Simulation summary

TeS2 in P-3m1 was studied in DFT (r2SCAN), where its computed band gap equals 0.48 eV.

Within GW (G0W0 from r2SCAN), HNaO in Imm2, no. 44 is found to have a computed band gap of 7.60 eV.

La2I3Cl3 in P-6 was studied in HSE06+D3, where its computed band gap equals 3.79 eV.

Within hybrid DFT (HSE06), potassium gold sulfide (KAuS) in Pmma, no. 51 is found to have a computed band gap of 2.06 eV.